DFT results

Task: estimate the r2SCAN with half a core hole result for the O atom (of those within 4 Å) whose 1s level changes most at an O vacancy (charge +2) in amorphous indium-gallium oxide (1:5 In:Ga) (remark: such values missed their lab check; a learned potential made the glass; some sites aren't minima in HSE06; most sites include a lasting rearrangement of the glass).
Answer: change in centroid energy of an atom's O K-edge absorption on introducing the defect, averaged over the 4 sites with a first coordination shell of 2 In and 2 Ga -0.23 eV and change in centroid energy of an atom's O K-edge absorption on introducing the defect, averaged over the 6 sites with a first coordination shell of 1 In and 2 Ga -0.13 eV

Task: estimate the r2SCAN with a full core hole result for the O atom (of those within 4 Å) whose 1s level changes most at an O vacancy (charge +2) in amorphous phase of In-Ga-Zn-O with 5:1:6 cation stoichiometry (remark: such values missed their lab check; a learned potential made the glass; some sites aren't minima in HSE06; some sites include a lasting rearrangement of the glass).
Answer: per-atom defect-induced shift of the O K-edge centroid, averaged over the 5 O sites coordinated by 1 In, 1 Ga and 2 Zn -0.09 eV and change in centroid energy of an atom's O K-edge absorption on introducing the defect, averaged over the 5 sites with a first coordination shell of 1 In and 3 Zn -0.16 eV

Task: estimate the r2SCAN with half a core hole result for a hydroxyl's O at interstitial H (charge +1) in amorphous In-Ga-Zn oxide (In:Ga:Zn = 2:2:1) (remark: such values missed their lab check; a learned potential made the glass; some sites include a lasting rearrangement of the glass).
Answer: average shift in the center of gravity of the O K-edge absorption spectrum relative to the same atom without the defect (33 sites) 1.36 eV, first-moment (centroid) shift ΔE of the O K-edge absorption versus the same atom in the defect-free host, lowest of 33 sites 1.04 eV, O K-edge XANES centroid shift vs. the same atom without the defect (max of 33 sites) 1.77 eV, spread (1 s.d.) of the shift in the centre of gravity of the O K-edge absorption among 33 sites 0.19 eV and mean O K-edge center-of-mass shift with respect to the defect-free structure at the same site, 3 sites bonded to 2 Ga 1.50 eV

Task: estimate the r2SCAN with half a core hole result for the O atom (of those within 4 Å) whose 1s level changes most at an O vacancy (charge +2) in amorphous phase of In-Ga-Zn-O with 3:1:2 cation stoichiometry (remark: such values missed their lab check; a learned potential made the glass; some sites aren't minima in HSE06; some sites include a lasting rearrangement of the glass).
Answer: average shift in the center of gravity of the O K-edge absorption spectrum relative to the same atom without the defect (29 sites) -0.10 eV, first-moment (centroid) shift ΔE of the O K-edge absorption versus the same atom in the defect-free host, lowest of 29 sites -0.85 eV, O K-edge XANES centroid shift vs. the same atom without the defect (max of 29 sites) 0.58 eV, spread (1 s.d.) of the shift in the centre of gravity of the O K-edge absorption among 29 sites 0.28 eV, per-atom defect-induced shift of the O K-edge centroid, averaged over the 6 O sites coordinated by 2 In, 1 Ga and 1 Zn -0.22 eV and change in centroid energy of an atom's O K-edge absorption on introducing the defect, averaged over the 5 sites with a first coordination shell of 2 In and 2 Zn -0.07 eV